First-principles data

Calculations on ScAg$_{3}$As$_{2}$O$_{7}$N (Cm, No. 8) (far pair) with LDA (remark: doubtful) yield a net spin moment of the cell of 0.339 μB and a largest spin moment on one atom of 0.086 μB.

With PBEsol, we obtain for substitutional gallium in bcc Cr (1 in 32) a substitution energy of 0.0 eV.

Calculations on the (100) facet of lanthanum copper sulfide LaCuS$_{2}$ (Pnma, No. 62) (7.2 Å film) with PBEsol yield an electron affinity of 3.2 eV.

With LDA, we obtain for the (010) facet of hafnium nickel germanide HfNiGe (Pnma, No. 62) (7.7 Å film) (remark: doubtful: it includes the strain energy of another functional's geometry) a surface energy of 2.5 J/m².

With DD-r2SCANH, we obtain for a neutral missing fluorine atom (site 1 of 3) in sodium aluminum fluoride Na$_{3}$AlF$_{6}$ (P2$_{1}$/c, No. 14) (40-atom cell) a computed widest gap near the Fermi level of 7.944 eV, a computed gap between filled and empty levels of 4.805 eV, a net spin moment of the cell of 1 μB and a largest spin moment on one atom of 0.058 μB.

Calculations on the (001) facet of cesium mercury gallium selenide CsHg$_{2}$GaSe$_{4}$ (I222, No. 23) (4.6 Å film) with HSE06 yield a computed band gap of 3.1 eV.

With WC, we obtain for Ca$_{3}$Zn intermetallic (Cmcm, No. 63) a density of states within about 0.4 eV of the Fermi level of 1.030 states/eV per atom.

With r²SCAN, we obtain for the (110) facet of Ba$_{3}$ZnN$_{2}$O (P4/mmm, No. 123) (8.6 Å film) an ionization energy of 2.4 eV.

Calculations on the (10-11) surface of AlB2-type VB2 (P6/mmm) (7.8 Å film) with mBEEF yield a work function of 4.7 eV. In the lab, VB2 (P6/mmm) shows a work function of 3.88 eV.

With WC, we obtain for the (100) facet of Au$_{2}$Ag intermetallic (Cmcm, No. 63) (8.2 Å film) (remark: doubtful: it includes the strain energy of another functional's geometry) a surface energy of 1.3 J/m².

Calculations on sodium at the cadmium position in rock-salt CdO (12.5% Na) with LAK yield a density of states within about 0.4 eV of the Fermi level of 0.602 states/eV per atom.

With PBEsol, we obtain for neutral helium at an interstitial site in chromium silver sulfide Cr$_{2}$AgS$_{4}$ (I4$_{1}$/amd, No. 141) (28-atom cell, from the pure elements) (remark: doubtful: the cell, or its vacuum, may be too small for this result) a formation energy of 2.4 eV.

With PBEsol, we obtain for the (11$\bar{2}$0) facet of CuPt-ordered InGaSb$_{2}$ (6.7 Å film) a surface energy of 0.5 J/m².

Calculations on neutral indium on the gallium site (site 4 of 5) in indium gallium aluminum phosphide InGa$_{5}$Al$_{2}$P$_{8}$ (Pm, No. 6) (32-atom cell) with HSE06 yield a computed widest gap near the Fermi level of 2.141 eV and a computed gap between filled and empty levels of 2.141 eV.

Calculations on Li substituting for Ge in thortveitite-type Sc2Ge2O7 (C2/m) (12.5% Li) with r²SCAN yield a net spin moment of the cell of 3 μB and a largest spin moment on one atom of 0.694 μB.

Calculations on PtNi$_{3}$Al$_{4}$ intermetallic (I4/mmm, No. 139) with LDA yield a density of states within about 0.4 eV of the Fermi level of 0.430 states/eV per atom.